Formula & Symmetry & Functional & Remark & Excess enthalpy over a mechanical mixture of Pmma AuHg$_{3}$O$_{2}$ and Pmma AuHg$_{3}$S$_{2}$ [meV atom⁻¹] \\
\hline
Au$_{2}$Hg$_{6}$S$_{3}$O & Pmm2 & PBE+D3(BJ) & doubtful: the cell and its end members may not have kept one structure & 1.939 \\